At the HSE06 level, V_{Ga} (q = 0) in MnGa2SbO8 in Cmmm (supercell size: 24 atoms, reference: pure elements) (remark: doubtful: it includes the strain energy of another functional's geometry) shows an E_f of 11.29 eV.
According to GGA-PBEsol, Rh_{Pt} (q = 0) in YRhPt in Imma (supercell size: 36 atoms) (remark: doubtful: it relaxed to a cell whose proportions differ from the given one's by over 8%) has a density of states N(E) averaged over approximately E_F ± 0.4 eV of 0.739 states/eV per atom.
According to PET-OMAD-S (machine-learned potential), the (0 1 0) face of Ir2S3 in Pbcn (6.0 Å thick) has a surface energy σ of 1.33 J/m2.
At the r²SCAN level, the (0 1 0) face of ordered In0.5Al0.5S in Ima2 (18.0 Å thick) shows a surface energy σ of 0.42 J/m2.
According to GGA-PBEsol, the (110) surface of Sc2PdAg in P4/mmm (7.0 Å film) has a workfunction of 3.53 eV.
According to HSE12, the (001) surface of SmRhO3 in Pnma (5.3 Å film) has a highest spin moment of any atom of 4.902 Bohr magnetons.
According to HSE06, the (0 1 0) face of Y6NiBr10 in P-1 (8.1 Å thick) has a computed bandgap energy of 1.19 eV.
At the LDA level, ordered Ba1.5Sr0.5Si3 in Amm2 shows a density of states N(E) averaged over approximately E_F ± 0.4 eV of 0.484 states/eV per atom.
At the PBEsol+DMFT level, Fe_{In} in YInO3 in P6_3cm (1 in every 6 substituted) shows a largest screened d-shell local moment in the paramagnetic phase of 4.703 Bohr magnetons and a largest instantaneous d-shell magnetic moment of 4.731 Bohr magnetons.
According to HSE06, the (1 0 0) face of PdCo2Ge2 in P4/mbm (6.8 Å thick) (remark: doubtful) has a workfunction of 4.64 eV.
At the r²SCAN level, LaIrPd in Imma shows a Θ_D (elastic) of 237.7 K.
At the LDA level, a sheet of CdSn2O2Br2 shows a VBM depth below vacuum of 6.09 eV.